DFT results

With r²SCAN, we obtain for BiAsO<sub>3</sub> (Pna2<sub>1</sub>) a crystallographic density D<sub>x</sub> of 6.45 g/cc, a signed distance to the hull of all other phases (positive above) of 40 meV per atom and an E<sub>coh</sub> of 4.04 eV atom⁻¹.